First-principles data

Crystal; Space group; Theory; Incompressibility [GPa]
Y4Zn2InAl; R-3m; r2SCAN; 65